{"compound": "monoclinic Mn2Ru5RhGa4", "space_group": "Cm", "system": "+1% isotropic strain within the (010) plane", "method": "HSE06", "remark": "not the ground state", "calculated band gap E_g [eV]": 0.00}
{"compound": "B2Cl3I3", "space_group": "P-6", "system": "at 0.5 GPa", "method": "HSE06+D3", "calculated band gap E_g [eV]": 3.59}
{"compound": "Rb2LiAsF6", "space_group": "Fm-3m", "method": "MGGAC", "calculated band gap E_g [eV]": 5.19}
{"compound": "tetragonal InN", "space_group": "P4_2/mnm", "system": "-1.5% isotropic strain within the (001) plane", "method": "HSE06", "calculated band gap E_g [eV]": 0.88, "experimental value": "unstrained InN (wurtzite, P63mc): band gap = 0.69 eV (0 K)"}